Computed values

crystal & case & method & remark & energy cost of releasing the etch product from the surface into the gas phase [eV] \\
\hline
LaCl$_3$(10$\bar{1}$0) surface & reaction La(NMe2)* + 2 Cl* → La vacancy + LaCl2(NMe2)(g) at a top La atom (originally bonded to 8 Cl), 1.96 nm² cell & rev-vdW-DF2//r²SCAN+rVV10 & not checked against measurements & 4.29 \\
CoCl$_2$(10$\bar{1}$4) with a single CoCl$_2$ unit added & reaction Co(DME)* + 2 Cl* → CoCl2(DME)(g) (DME = 1,2-dimethoxyethane) at the added Co atom (originally bonded to 4 Cl), 1.49 nm² cell & r²SCAN+rVV10 & not checked against measurements & 1.78 \\